DFT results

Within DFT (LDA), LaNi2Ge2 (I4/mmm) (-0.5% uniaxial strain along [001]) is found to have a density of states within about 0.2 eV of the Fermi level of 0.762 states/eV per atom.